Computed values

1. Co1 Hf1 La2 O6 (space group Fm-3m, cubic): r²SCAN (remark: not the ground state; doubtful: it includes the strain energy of another functional's geometry) formation energy -3.15 eV/atom
2. ordered PbZr0.5Ti0.5O3 (space group Fm-3m, cubic): RPBE (remark: doubtful: it includes the strain energy of another functional's geometry) formation energy -2.17 eV/atom
3. HfMoTi2O8 (space group P422): BLYP (remark: doubtful: it includes the strain energy of another functional's geometry) formation energy -2.85 eV/atom
4. Ni2In-type CaH2 (space group P63/mmc): r²SCAN formation energy -0.61 eV/atom; vs experimental value: CaH2 (Pnma): formation enthalpy -186.2 kJ/mol (298 K)
5. Ga2 N5 Sc2 Y1 (space group R3m, rhombohedral): r²SCAN formation energy -1.26 eV/atom
6. cubic LaAlO3 (space group Pm-3m): PBE formation energy -3.24 eV/atom; vs experimental value: LaAlO3 (perovskite, R-3c): formation enthalpy -1801.6 kJ/mol (298 K)
7. Cu9 In2 Sn1 (space group P-3m1, trigonal): r²SCAN formation energy 0.03 eV/atom
8. Cr1 Cu1 Se1 Te1 (space group P3m1, trigonal): r²SCAN (remark: doubtful: it includes the strain energy of another functional's geometry) formation energy -0.33 eV/atom
9. Mg4 Se9 Ta2 (space group P-3c1, trigonal): MACE-MPA-0 (machine-learned potential) formation energy -0.89 eV/atom
10. Bi1 Fe2 O6 Ti1 (space group R3, rhombohedral): r²SCAN (remark: doubtful: it includes the strain energy of another functional's geometry) formation energy -1.97 eV/atom
11. B1 In1 N2 (space group P3m1, trigonal): PBEsol formation energy 0.04 eV/atom
12. delafossite AuAlO2 (space group R-3m, rhombohedral), C2/m before relaxation: AM05 (remark: doubtful: it includes the strain energy of another functional's geometry) formation energy -1.87 eV/atom
13. NiAg (space group P63/mmc): PBEsol formation energy 0.29 eV/atom
14. LiAg4Sb2 (space group R-3m): vdW-DF-C09 (remark: doubtful: it includes the strain energy of another functional's geometry) formation energy -0.06 eV/atom
15. Heusler Ni2FeSi: PBEsol formation energy -0.32 eV/atom
16. OsPt2 (space group Immm): PBEsol (remark: doubtful: it includes the strain energy of another functional's geometry) formation energy 0.16 eV/atom
17. Au1 Cu1 Sn2 (space group Pmma, orthorhombic): PBEsol formation energy -0.12 eV/atom
18. Hf1 Mo1 N1 Si1 (space group R3m, rhombohedral): PBEsol formation energy -0.69 eV/atom
19. ordered CdS0.5Se0.25Te0.25 (space group P4mm, tetragonal): LDA (remark: doubtful: it relaxed to a cell whose proportions differ from the given one's by over 8%) formation energy -0.45 eV/atom
20. Nb1 O4 Si1 (space group Cmmm, orthorhombic): MACE-MPA-0 (machine-learned potential) formation energy -2.60 eV/atom
21. ordered Sn0.5Si0.5O2 (space group P21212, orthorhombic): PBEsol formation energy -2.14 eV/atom
22. B1 V3 Zn3 (space group Fd-3m, cubic): PBE formation energy -0.13 eV/atom
23. Co3 Li2 O8 Sb1 (space group R-3m, rhombohedral): PBEsol formation energy -1.52 eV/atom
24. NbVN2 (space group Pmma): MACE-MPA-0 (machine-learned potential) formation energy -0.97 eV/atom
25. Be2 Co1 Ni1 (space group Fm-3m, cubic): LDA (remark: doubtful: it includes the strain energy of another functional's geometry) formation energy -0.45 eV/atom
26. Bi2 Ni3 Sn2 (space group C2/m, monoclinic): PBEsol formation energy -0.13 eV/atom
27. Cs1 Hg1 Mo1 S4 (space group F-43m, cubic): PET-OMat-S (machine-learned potential) formation energy -0.38 eV/atom
28. Ca1 O6 Pb1 Zr2 (space group P4mm, tetragonal): PBE (remark: doubtful: it includes the strain energy of another functional's geometry) formation energy -2.85 eV/atom
29. Cu3 Ni1 (space group Pmm2, orthorhombic): RPBE (remark: doubtful: it includes the strain energy of another functional's geometry) formation energy 0.08 eV/atom
30. Ag1 Cu1 O1 (space group F-43m, cubic): PBE formation energy 0.21 eV/atom
31. Ca1 Ge2 Mn2 (space group I4/mmm, tetragonal): PBE formation energy -0.34 eV/atom
32. TiNbN2 (space group Pmm2): vdW-DF-cx formation energy -1.69 eV/atom